DFT results

Ca2SiF8 [C2/m] / PBEsol / low-frequency dielectric constant 7
As4O2Se3S [P1] / r2SCAN+D3(BJ) / average electron effective mass 0.20 m0
ScRhPd2 [P4/mmm] / SevenNet-0 (machine-learned potential) / lowest optical-branch frequency at the BZ center (negative for an imaginary mode) 90.44 cm^-1
beta-elemental tin, -1% biaxial strain in the (110) plane / r2SCAN+rVV10 / N(E) within ~0.2 eV of E_F 0.429 states/eV per atom / average Fermi velocity 13.55 10⁵ m/s / direction-averaged ω_p 9.170 eV / direction-averaged resistivity scaling figure of merit (ρ_0λ) 8.659 10⁻¹⁶ Ω m² / E_strain 2.045 meV per atom / direction-averaged in-plane stress σ_ip (positive for tension) -1.188 GPa
Sc2SeS2 [Pm] / PET-MAD-S 1.6+D3(BJ) (machine-learned potential) / Voigt–Reuss–Hill shear modulus 29.88 GPa / modulus of elasticity (Hill average) 74.65 GPa / maximum phonon frequency at Γ (simulation cell) 372.4 cm^-1 / mixing enthalpy with respect to P21/m Sc2Se3 and P21/m Sc2S3 5.620 meV per atom / Poisson's ratio (Hill) 0.249 / longitudinal sound velocity v_l (polycrystalline) 5.086 km s⁻¹
PtAu2Zn [P4/mmm] / MACE-MPA-0 (machine-learned potential) / Voigt–Reuss–Hill shear modulus 40.21 GPa / modulus of elasticity (Hill average) 111.0 GPa / elastic constant C11 191.6 GPa / elastic constant C12 135.2 GPa / elastic constant C13 136.1 GPa / elastic constant C33 188.8 GPa
Ca3S2Se [P-3m1] / r2SCAN / mean atomic volume 24 Å³ per atom
Cr2Pt [Fd-3m] / LDA / mean atomic volume 12 Å³ per atom